First-principles data

Compound	Method	Remark	Thermochemical threshold E$_{th}$(0 K) [eV]
gas-phase ion-pair formation e⁻ + AuMe(N2) → Au(N2)⁻ + CH3⁺ + e⁻	B2GP-PLYP-D3(BJ)//ωB97X-D3(BJ)	not checked against measurements	10.84
gas-phase dissociative ionization e⁻ + GaMe3(SMe2) → GaMe3 + Me2S⁺ + 2 e⁻	ωB97M-V//ωB97X-D3(BJ)	not checked against measurements	9.10
the gas-phase ion-pair formation e⁻ + RhBr3 → RhBr2⁺ + Br⁻ + e⁻	ωB97M-V//ωB97X-D3(BJ)	not checked against measurements; a ground state's spin is unsure	8.02
electron-induced loss of a singly charged chlorine cation from gas-phase SnCl$_{2}$(AsH$_{3}$) leaving neutral SnCl(AsH$_{3}$) and 2 free electrons	B2GP-PLYP-D3(BJ)//ωB97X-D3(BJ)	not checked against measurements	16.84